Formula, Symmetry, Functional, Bulk elastic modulus [GPa]
IrPSe, No. 198, PET-OMat-S (machine-learned potential), 174
ordered ZrTe1.75Se0.25, No. 156, rVV10, 30
AlPdSi2Y, No. 119, GGA-PBEsol, 125
Cu2ZrSe3, C2/m, GGA-PBEsol, 54
Ga3AlAs2Sb2, Cmm2, PET-OMAD-S (machine-learned potential), 55
Ge2Lu2O7, No. 12, SevenNet-l3i5 (machine-learned potential), 133
Cd2Si, No. 225, HISS, 64
CdMg2O4Zn, No. 99, BLYP, 101
Nb4Rh, No. 87, GGA-PBEsol, 206
PSi2Zr6, No. 189, PET-MAD-S 1.6 (machine-learned potential), 113
Cd3HgMg2Se6, No. 156, GGA-PBEsol, 50
GePRb, No. 160, GGA-PBEsol, 38
As4Sn3Y, No. 221, DFT-LDA, 79
Sr2PtAu, P4/mmm, PET-OMat-S (machine-learned potential), 45
CaMgSe2, No. 160, GGA-PBEsol, 39
AlNbNi6, No. 187, SevenNet-l3i5 (machine-learned potential), 220
Te2Zr3, No. 139, rVV10, 49
Ca8LiPd3, P422, MACE-MPA-0 (machine-learned potential), 28
ordered In0.8Ga0.2P, No. 160, GGA-PBEsol, 69
Cd4S3SeTe2Zn2, No. 5, Stillinger-Weber (force field), 60
Ag3Hf2TiZr6, No. 65, GGA-PBEsol, 112
CuAl5, C2/m, EAM (force field), 95
Al2CdLaPt2, No. 164, GGA-PBEsol, 110
CdMg3Te4, Pmm2, GGA-PBEsol, 37
ordered Rb0.5K2.5P, No. 156, PET-OMat-S+D3(BJ) (machine-learned potential), 15
BNaO2, No. 122, PET-MAD-S 1.6 (machine-learned potential), 158
AsCuIn2Te2, No. 119, LDA+SOC, 57
As2KNaZn2, No. 164, GGA-PBEsol, 37
HfInPd, No. 194, GGA-PBEsol, 137
In2BN2P, Imm2, PET-OMat-S (machine-learned potential), 121
N2OTi2, No. 139, PET-OMAD-S (machine-learned potential), 174
MgNbPt2, No. 123, PET-OMat-S (machine-learned potential), 158